Simulation summary

Calculations on WZr$_4$C$_5$ (#166) (biaxial ε$_∥$ = +1%, (0001) plane) with PET-OMAD-S (machine-learned potential) yield an energy relative to the unstrained structure of 3.457 meV per atom and a mean biaxial stress (tension positive) of 4.520 GPa. With DFT-PBEsol, we obtain for Al$_4$As$_3$Sb (#160) (biaxial ε$_∥$ = +3.6%, (10$\bar{1}$0) plane) an energy relative to the unstrained structure of 24.64 meV per atom and a mean biaxial stress (tension positive) of 4.332 GPa. Calculations on Ni$_8$CoFe$_2$Mn (#12) (uniaxially strained by +2% along [100]) with MEAM (force field) yield an energy relative to the unstrained structure of 3.046 meV per atom and a uniaxial stress (+ tensile, − compressive) of 4.297 GPa. With DFT-PBEsol, we obtain for Zn$_2$Be$_2$STe$_3$ (#8) (under biaxial strain of +3% in the (001) plane, other dimensions fixed) an energy relative to the unstrained structure of 16.26 meV per atom and a mean biaxial stress (tension positive) of 3.692 GPa.